Ti2Ru3Al (P4/mmm), +1.2% biaxial strain in the (001) plane by MS-B86bl → average volume per atom 14 Å³ per atom